Within GFN1-xTB (tight binding), B7N3P3As (Imm2) (+0.8% uniaxial strain along [001]) is found to have an E(ε) − E(0) of 0.663 meV atom⁻¹ and a σ (uniaxial, tension positive) of 2.836 GPa.
Within PET-OMat-S (machine-learned potential), tetragonal La₂RhIn₈ (P4/mmm) (shear strain of +0.75% between the [001] and [110] directions) is found to have an E(ε) − E(0) of 0.142 meV atom⁻¹ and a shear stress σ_s of 0.238 GPa.